Within r2SCAN+rVV10, the neutral point defect Va_Ca in orthorhombic BaCaSn (space group Pnma) is found to have a change of the net moment by a vacancy of 0.95 μB.

The neutral point defect Va_Cd in orthorhombic Cd3Te2Se (space group Cmc21) was studied in r2SCAN+rVV10, where its change of the net moment by a vacancy equals 0.00 μB.

Within r2SCAN, a neutral Al vacancy in Ca4Al6O12Te (space group I-43m) is found to have a change of the net moment by a vacancy of 1 μB.

A neutral Sn vacancy in BaPt2SnBi (space group P21/m) was studied in r2SCAN, where its change of the net moment by a vacancy equals 0.00 μB.

Within r2SCAN+rVV10, a neutral Te vacancy in Ac2PtTe (space group P63/mmc) is found to have a change of the net moment by a vacancy of 0.00 μB.

A neutral O vacancy in Y3InO6 (space group R-3) was studied in HSE06, where its change of the net moment by a vacancy equals 0.00 μB.

Within r2SCAN, the neutral point defect Va_O in tetragonal Ba2MgSi2O7 (space group P-421m) is found to have a change of the net moment by a vacancy of 0.00 μB.

Within r2SCAN, a neutral Se vacancy in Dy3GaSe2 (space group Immm) (remark: 4f moments left out) is found to have a change of the net moment by a vacancy of 0.00 μB.